With r²SCAN, we obtain for Mg6Pd2Zn (P-3m1) a lattice constant a of 4.625 Å, a lattice constant c of 8.632 Å, a density of 4.404 g/cm³, a mean distance to the nearest neighbour of 2.717 Å and a shortest distance between two atoms of 2.641 Å.
With GGA-PBEsol, we obtain for Pb$_{7}$S$_{5}$Se$_{2}$ (I4/mmm, #139) a lattice constant a of 4.218 Å and a lattice constant c of 41.70 Å.
With HSE06, we obtain for Al$_{2}$GeTe (I-42d, #122) a formation energy of -0.3 eV per atom.
With HSE06, we obtain for CsAgRuBrCl$_{5}$ (P1, #1) (remark: doubtful: the cells may be in different spin or electronic states, so their differences needn't come from the stated change) a calculated band gap of 1.2 eV.
With HSE06, we obtain for the (100) surface of AgBiSTe (P4/nmm) (11.7 Å film) (remark: doubtful: it includes the strain energy of another functional's geometry) a surface energy of 0.2 J/m².
Calculations on Pt$_{3}$Al (P4/mbm, #127) with LDA yield a density of states within about 0.4 eV of the Fermi level of 0.543 states/eV per atom.
Calculations on CoNi$_{3}$Cu$_{2}$Al$_{6}$ (Amm2, #38) with LDA yield a density of states within about 0.4 eV of the Fermi level of 0.392 states/eV per atom.
With LDA, we obtain for Ga3Al2N2Sb2P (Cm) a density of states within about 0.4 eV of the Fermi level of 0.166 states/eV per atom.
With r2SCAN+D3(BJ), we obtain for germanium replacing aluminum (GeAl) (site 2 of 4) in Al$_{2}$TeSe (P3m1, #156) (site fraction 1/16) a lattice constant a of 3.934 Å, a lattice constant c of 16.76 Å, a mean distance from the doped site to its 4 nearest neighbours of 2.583 Å and a change in volume per atom of 0.519 %.
Calculations on a (100)-oriented slab of TiNb$_{2}$Ga$_{2}$ (with a thickness of about 14 Å, orientation given in the ordered crystal's own axes) with HSE06 (remark: doubtful: the cells may be in different spin or electronic states, so their differences needn't come from the stated change) yield a work function of 3.9 eV.
With HSE06, we obtain for the (1 1 0) facet of SrSbS$_{2}$I (P2$_{1}$/m, #11) (4.2 Å thick film) a calculated band gap of 3.1 eV.
Calculations on the (11-20) facet of TiCu$_{2}$Al$_{4}$ (R3m, #160) (5.6 Å thick film) with GGA-PBEsol yield a surface energy of 1.4 J/m².
With HSE06, we obtain for Sr$_{2}$CdAsSb (Cmc2$_{1}$, #36) a calculated widest gap near the Fermi level of 0.947 eV and a calculated gap between filled and empty levels of 0.947 eV.
Calculations on the (1 0 0) facet of Ba$_{2}$Bi (I4/mmm, #139) (7.8 Å thick film) with LDA yield a work function of 1.5 eV.
Calculations on Zr$_{3}$Ti$_{3}$GaSb$_{2}$ (P-62m, #189) with r²SCAN yield a formation energy of -0.7 eV per atom.
Calculations on the (0 1 0) facet of Pb$_{6}$Se$_{5}$ (C2/m, #12) (6.3 Å thick film) with HSE06 yield a calculated smallest direct gap of 0.257 eV.
Calculations on the (1 1 0) facet of WMn$_{2}$Ga (Fm-3m, #225) (6.2 Å thick film) with HSE06 (remark: doubtful: the cells may be in different spin or electronic states, so their differences needn't come from the stated change) yield a density of states within about 0.2 eV of the Fermi level of 0.379 states/eV per atom, a spin polarisation near the Fermi level of 24.33 % and a largest spin moment on one atom of 3.784 μB.
Calculations on titanium replacing zirconium (TiZr) in Zr$_{3}$Au$_{2}$Al (Fd-3m, #227) (site fraction 1/12) with HISS yield a calculated gap between filled and empty levels of 0.000 eV.
With HISS, we obtain for neutral antisite tellurium on the selenium sublattice (TeSe) in Y$_{2}$TeSe (P6$_{3}$/mmc, #194) (32-atom host supercell) a density of states within about 0.4 eV of the Fermi level of 0.294 states/eV per atom.
Calculations on gold replacing copper (AuCu) in CoAg$_{2}$Cu (Cm, #8) (site fraction 1/9) with BEEF-vdW yield a density of states within about 0.4 eV of the Fermi level of 0.675 states/eV per atom, a spin polarisation near the Fermi level of -58.99 %, a net spin moment of the cell of 15.07 μB and a largest spin moment on one atom of 1.764 μB.
Calculations on Co substituting for Pd (10-fold site) in ScPd7P2 (I4/mmm) (1 in 35) with HSE06 yield a density of states within about 0.4 eV of the Fermi level of 0.278 states/eV per atom.
With optB88-vdW, we obtain for ScPd5S (P4/mmm) a density of states within about 0.4 eV of the Fermi level of 0.431 states/eV per atom.
Calculations on a neutral strontium vacancy defect (VSr) in SrFeRhAs$_{2}$ (I-4m2, #119) (25-site supercell, all Δμ = 0 relative to the elemental phases) with r²SCAN yield a formation energy of 2.7 eV.
With HSE06, we obtain for the (100) surface of Sn2MnTe4 (C2/m) (20.3 Å film) a density of states within about 0.2 eV of the Fermi level of 0.386 states/eV per atom, a spin polarisation near the Fermi level of 5.76 % and a largest spin moment on one atom of 4.357 μB.